Computed values

dissociation of adsorbed CH3CHCHC(CH3)O into CH3CCHC(CH3)O* and H* on Si-terminated CoSi2(111)
functional: harmonic transition-state theory on rev-vdW-DF2
remark: this method missed its lab check on barriers
log10 of the forward rate constant in s⁻¹ (200 °C): 8.6
log10 of the forward rate constant in s⁻¹ (300 °C): 9.5
log10 of the forward rate constant in s⁻¹ (400 °C): 10.1
log10 of the backward rate constant in s⁻¹ (300 °C, per site at unit coverages): 10.5
log10 of the reaction probability per collision from the gas (300 °C): 0.0

NH2(ads) layer on MoSi2(110) (tetragonal phase, Mo/Si-term.), lateral cell area: 1.25 nm²
functional: rev-vdW-DF2
remark: not checked against measurements; the surface itself rearranges
mean formation energy per adsorbate (11.2 per nm², against NH3(g) and H2(g)): -0.36 eV
mean formation energy per adsorbate (12.8 per nm², against NH3(g) and H2(g)): -0.27 eV
mean formation energy per adsorbate (14.4 per nm², against NH3(g) and H2(g)): -0.05 eV

AlMe2Cl adsorbed on α-cristobalite SiO2(101) with 4.9 Si-H per nm², coverage 0.61 per nm², intact
functional: ωB97M-V//r2SCAN+rVV10
remark: not checked against measurements
adsorption energy (against half a free [AlMe2Cl]2 molecule): -0.07 eV

amorphous In-Ga-Zn oxide (In:Ga:Zn = 1:3:6), Ga atom (with a share of the trapped electrons; neighbours O at 1.85, 1.90 and 1.91 Å; nearest metal Ga at 2.37 Å; 4.1 Å from the defect) at an O vacancy holding one H (charge -1; as H on metal; the missing O was bonded to 1 Ga and 3 Zn; nearest metals Ga at 1.8 Å, Zn at 1.9 Å, Zn at 2.2 Å, Zn at 2.6 Å and Zn at 3.3 Å)
functional: HSE06 ΔSCF on r2SCAN geometries
remark: not checked against measurements; a learned potential made the glass; metals trap two of the electrons, and in HSE06 such forms are almost never as stable as charge +1; without the cell's charged background, about 0.2 eV higher per unit of positive charge
core-level Ga 2p binding-energy shift (relative to its element's mean in the defect-free film): -0.33 eV